Simulation summary

a-HfO2 (6.7 OH/nm²), reaction O-H* + ZnEt2 → O-ZnEt* + C2H6 (ZnEt2 = diethylzinc) at a full inhibitor layer of aniline (bound by aniline + OH* → C6H6N* + H2O; 4.2 per nm²), less one molecule per cell,, 1.19 nm² cell, gas at 10 Pa by transition-state theory on rev-vdW-DF2//r2SCAN+rVV10 (remark: not checked against measurements; one patch of a glass that a learned potential made; with estimated vibrations) => Arrhenius activation energy at 250 °C, relative to the adsorbed state 0.58 eV, log10 k_fwd (k_fwd in s⁻¹, adsorbed reactant) at 250 °C 6.1, log k_b (base 10, backward reaction, s⁻¹) at 250 °C -1.3, log10 of the probability of reaction per gas-surface collision at 250 °C -6.5
(110)-oriented Mo with a (2×1) superstructure of O in threefold hollows (one O per two surface Mo atoms), reaction [C4H9S]* + MoO2Cl2 → Cl* + [C4H9S]MoO2Cl at a full inhibitor layer of butanethiol (bound by BuSH → C4H9S* + ½ H2; 5.0 per nm²), less one molecule per cell,, 1.82 nm² cell by optB88-vdW//r2SCAN+rVV10 (remark: not checked against measurements; from a constrained structure, not a true saddle; the products lie above the transition state; the reference layer relaxed to a lower form; the top may be a constrained point on the way into the layer) => apparent activation energy relative to the separated reactants -0.55 eV
β-Si3N4(0001) with 6.0 OH and 6.0 NH per nm², carrying the product of O-H* + Ru(EtCp)(NC4H4) → O-Ru(EtCp)* + pyrrole, reaction Ru(EtCp)* + H2 → RuH* + EtCpH, 1.50 nm² cell by optB88-vdW//r2SCAN+rVV10 (remark: not checked against measurements; a spin crossing wasn't calculated; the saddle may be that of another motion; the slab has a lower form) => activation energy E_a referenced to the adsorbed state 4.08 eV, apparent activation energy relative to the separated reactants 3.56 eV
bare (0001) face of ruthenium, reaction [C4H9S]* + Al(iBu)3 → iBu* + [C4H9S]Al(iBu)2 (Al(iBu)3 = triisobutylaluminium) at a full inhibitor layer of butanethiol (bound by BuSH → C4H9S* + ½ H2; 5.7 per nm²), less one molecule per cell,, 1.57 nm² cell by r2SCAN+rVV10 (remark: not checked against measurements) => adsorbed-product state energy with respect to the isolated reactants 0.96 eV
bare (100) face of copper, reaction [C6H6N]* + Hf(NMe2)4 → NMe2* + [C6H6N]Hf(NMe2)3 (Hf(NMe2)4 = tetrakis(dimethylamido)hafnium) at a full inhibitor layer of aniline (bound by aniline → C6H6N* + ½ H2; 3.9 per nm²), 1.01 nm² cell, gas at 10 Pa by transition-state theory on optB88-vdW//r2SCAN+rVV10 (remark: not checked against measurements; a surface atom is drawn up, over an unknown barrier; an inhibitor lifts off the surface, over an unknown barrier; an unconfirmed saddle; the separated products may be too high; with estimated vibrations) => log10 of net reaction events per site per second at 150 °C, disregarding competing reactions -26.3, log10 of net reaction events per site per second at 250 °C, disregarding competing reactions -21.2, log10 of net reaction events per site per second at 350 °C, disregarding competing reactions -17.4
Si(100)-(2×1), with one Cl on each dimer atom, reaction Ru(PhEt)(Et-chd) → Ru(PhEt)* + Et-chd (Ru(PhEt)(Et-chd) = (1-ethyl-1,4-cyclohexadiene)(ethylbenzene)ruthenium), 1.18 nm² cell by rev-vdW-DF2//r2SCAN+rVV10 (remark: r2SCAN+rVV10 missed its lab check on barriers; a lower path may exist; a spin crossing wasn't calculated; an electron probably moves on adsorption; crowded by its periodic images) => activation energy E_a referenced to the adsorbed state 2.05 eV
unpassivated a-Al2O3 slab without adsorbates, tetrakis(dimethylamido)hafnium adsorbed on a full inhibitor layer of aniline (bound by aniline → C6H6N* + H*; 2.7 per nm²), 1.11 nm² cell by rev-vdW-DF2//r2SCAN+rVV10 (remark: not checked against measurements; one patch of a glass that a learned potential made) => adsorption energy for molecular (undissociated) adsorption, negative if favorable -1.04 eV
bare TiN(100) surface, RuO4 adsorbed on a full inhibitor layer of hexafluoroacetylacetone (enol) (bound by Hhfac → C5HO2F6* + ½ H2; 2.8 per nm²), less one molecule per cell,, 1.78 nm² cell by transition-state theory on rev-vdW-DF2//r2SCAN+rVV10 (remark: not checked against measurements; its electronic state is in doubt; with estimated vibrations) => Arrhenius activation energy of molecular desorption at 250 °C 6.18 eV, lg(k_des/s⁻¹), molecular desorption, T = 150 °C -55.8, lg(k_des/s⁻¹), molecular desorption, T = 250 °C -41.7, lg(k_des/s⁻¹), molecular desorption, T = 350 °C -32.2
disordered RuO2 layer on Ru(0001), with 3.8 OH per nm² (a model of ruthenium's native oxide), bis(ethylcyclopentadienyl)ruthenium adsorbed on a full inhibitor layer of butanethiol (bound by BuSH + OH* → C4H9S* + H2O; 3.8 per nm²), less one molecule per cell,, 1.57 nm² cell by transition-state theory on optB88-vdW//r2SCAN+rVV10 (remark: not checked against measurements; its electronic state is in doubt; one patch of a glass that a learned potential made; the reference layer relaxed to a lower form; with estimated vibrations) => Arrhenius activation energy of molecular desorption at 250 °C 1.04 eV, lg(k_des/s⁻¹), molecular desorption, T = 150 °C 5.9, lg(k_des/s⁻¹), molecular desorption, T = 250 °C 8.2, lg(k_des/s⁻¹), molecular desorption, T = 350 °C 9.8
a-SiO2 (4.1 OH/nm²), reaction C6H15Si* + H2O → C6H16OSi + H* at a full inhibitor layer of butyl(dimethylamino)dimethylsilane (bound by SiMe2(nBu)(NMe2) + H* → SiC6H15* + C2H7N; 2.1 per nm²), 1.45 nm² cell, gas at 10 Pa by transition-state theory on HSE06-D3(BJ)//r2SCAN+rVV10 (remark: r2SCAN+rVV10 missed its lab check on layers' densities and losses; a higher saddle may lie on the way; one patch of a glass that a learned potential made; the slab has a lower form) => log10 of net reaction events per site per second at 150 °C, disregarding competing reactions -13.3, log10 of net reaction events per site per second at 250 °C, disregarding competing reactions -10.7, log10 of net reaction events per site per second at 350 °C, disregarding competing reactions -9.0, log10 of net reaction events per site per second at 450 °C, disregarding competing reactions -7.7
(2×1)-reconstructed Si0.5Ge0.5(100) with each dimer atom capped by one H, reaction Ge-H* + Ru(EtCp)2 → Ge-Ru(EtCp)* + EtCpH (Ru(EtCp)2 = bis(ethylcyclopentadienyl)ruthenium), 1.22 nm² cell, gas at 10 Pa by transition-state theory on optB88-vdW//r2SCAN+rVV10 (remark: not checked against measurements; one random arrangement of the alloy) => Arrhenius activation energy of the gaseous product's desorption step, 250 °C 1.26 eV, log10(k_des/s⁻¹) of the gaseous product at 250 °C 7.5
bare (110) face of tungsten, reaction [C6H6N]* + HfCp2Cl2 → Cl* + [C6H6N]Hf(C5H5)2Cl* (HfCp2Cl2 = dichlorobis(cyclopentadienyl)hafnium) at a full inhibitor layer of aniline (bound by aniline → C6H6N* + ½ H2; 2.7 per nm²), 1.48 nm² cell, gas at 10 Pa by transition-state theory on r2SCAN+rVV10 (remark: not checked against measurements; an unconfirmed saddle; the product can fall back, so it assumes a further step that takes 1 s; with estimated vibrations) => log10 of net reaction events per site per second at 150 °C, disregarding competing reactions -6.4, log10 of net reaction events per site per second at 250 °C, disregarding competing reactions -5.8, log10 of net reaction events per site per second at 350 °C, disregarding competing reactions -7.0
bare (111) face of rhodium, reaction Ru(EtCp)2 → C14H17Ru* + H* (by C-H scission; Ru(EtCp)2 = bis(ethylcyclopentadienyl)ruthenium) at a full inhibitor layer of (dimethylamino)trimethylsilane (bound by SiMe3(NMe2) → SiC5H14N* + ½ H2; 2.0 per nm²), 0.99 nm² cell, gas at 10 Pa by transition-state theory on optB88-vdW//r2SCAN+rVV10 (remark: not checked against measurements; assumes that the H is carried off; crowded by its periodic images; its electronic state is in doubt; r2SCAN+rVV10's magnetism here may be an artefact; with estimated vibrations) => log10 of net reaction events per site per second at 150 °C, disregarding competing reactions 0.9, log10 of net reaction events per site per second at 250 °C, disregarding competing reactions 0.8, log10 of net reaction events per site per second at 350 °C, disregarding competing reactions 0.5
(0001)-oriented hexagonal La2O3 with a hydroxyl-terminated surface carrying 10.0 OH sites per nm², reaction O-H* + Ru(EtCp)2 → O-Ru(EtCp)* + EtCpH (Ru(EtCp)2 = bis(ethylcyclopentadienyl)ruthenium), 1.20 nm² cell, gas at 10 Pa by transition-state theory on r2SCAN+rVV10 (remark: this method missed its lab check on sticking probabilities; the slab has a lower form; the surface has many forms, and lower ones may exist) => Arrhenius activation energy at 250 °C, relative to the adsorbed state 2.17 eV, lg(A/s⁻¹) for the forward reaction of the adsorbed reactant, T = 250 °C 12.3, log10 k_fwd (k_fwd in s⁻¹, adsorbed reactant) at 250 °C -8.6, log k_b (base 10, backward reaction, s⁻¹) at 250 °C 10.2, log10 of the probability of reaction per gas-surface collision at 250 °C -17.8
OH/4H-SiC(0001) (one OH on every first-layer Si), reaction O-H* + Ru(PhEt)(Et-chd) → O-Ru(PhEt)(Et-chd·H)* (Ru(PhEt)(Et-chd) = (1-ethyl-1,4-cyclohexadiene)(ethylbenzene)ruthenium), 0.98 nm² cell by r2SCAN+rVV10 (remark: not checked against measurements; on the hexagonally stacked one of this polytype's two terraces) => adsorbed-product state energy with respect to the isolated reactants 0.42 eV
a-InGaZnO4 (6.9 OH/nm²), reaction O-H* + RuO4 → O-RuO3(OH)*, 1.16 nm² cell, gas at 10 Pa by transition-state theory on optB88-vdW//r2SCAN+rVV10 (remark: r2SCAN+rVV10 missed its lab check on sticking probabilities; its electronic state is in doubt; one patch of a glass that a learned potential made; the product can fall back, so it assumes a further step that takes 1 s; the slab has a lower form; with estimated vibrations) => log10 of net reaction events per site per second at 150 °C, disregarding competing reactions -13.1, log10 of net reaction events per site per second at 250 °C, disregarding competing reactions -13.1, log10 of net reaction events per site per second at 350 °C, disregarding competing reactions -13.0, log10 of net reaction events per site per second at 450 °C, disregarding competing reactions -12.9